Simulation summary

## (NH₂ + H)/GaN(101̄0) (1 NH₂ per top Ga site, 1 H per top N site), etch step *Ga + *NH + HF(g) + H2O(g) → *Ga-F + *NH-H + H2O(g) (HF splitting its H-F bond over Ga and NH, with H2O as the proton's relay), 0.99 nm² cell
RPBE//r2SCAN+rVV10 results
remark: not checked against measurements; a lower path may exist
Ea (from the adsorbed state): 2.69 eV
transition-state energy minus the sum of the isolated reactant energies: 1.93 eV
transition-state energy relative to the adsorbed products: 0.23 eV

## adsorbed Rh(CH₂CHCH₂)(CO)₂ on RhAl(110) (mixed Al/Rh termination, CH₂CHCH₂ precoverage 2.0 nm⁻²), 1.01 nm² cell
rev-vdW-DF2 results
shortest interfacial Rh–Al bond, adsorbate Rh to surface Al: 2.38 Å
minimum Rh-Rh bond length between adsorbate and surface: 2.79 Å
shortest interfacial C–Rh bond, adsorbate C to surface Rh: 2.02 Å
longest Rh–C bond in the adsorbed species: 2.33 Å
maximum C-C bond length within the adsorbate: 1.48 Å
internal C-O bond length of the adsorbate: 1.19 Å